Computed values

Crystal  Space group  Method  Remark  Average electron effective mass [m0]
RbNaZnO2  I4mm  PBEsol  -  0.52
tetragonal BeCdSn<sub>2</sub>P<sub>4</sub>  I-4  r2SCAN  doubtful  0.26
orthorhombic Ca<sub>3</sub>BrCl<sub>5</sub>  Amm2  PBEsol  -  0.92
monoclinic K<sub>2</sub>HfF<sub>4</sub>Cl<sub>2</sub>  C2/m  PBEsol  doubtful: two programs disagree under PBEsol  2.99